When Pd7AuAl8 (Cm) is calculated with DFT-r2SCAN (remark: doubtful: the cell and its end members may not have kept one structure), the enthalpy of mixing ΔH_mix from the Pnma end members AuAl and PdAl is -7.789 meV per atom.